Calculated properties

Formula & System & Theory & Remark & Result \\
\hline
ferroelectric orthorhombic hafnium oxide & $\mathrm{H_{i}}$-$\mathrm{Y_{Hf}}$ complex, charge -1, spin 1/2, about C1 symmetry, nucleus: Y with 7 O at 2.19 to 2.36 Å and 1 H at 2.39 Å, part of the defect, 2.39 Å from the atom with the most spin & PBEsol on HSE06 geometries & this charge is never the stable one; the electron may be partly the host's own & net spin on the atom (in its Voronoi cell) -0.002 electrons \\
gallium arsenide & $\mathrm{H_{i}}$-$\mathrm{Ga_{As}}$ complex, spin magnetic moments of 0 and 1 μB in charge states +1 and 0, respectively & HISS + one-dimensional multiphonon theory with HSE06 coupling & the spin is unsure; near or past the s-wave limit, so it only shows fast capture; such values missed their lab check badly, and real capture can be far faster & direct multiphonon capture cross-section at 300 K (hole capture at charge 0) 2e-13 cm² \\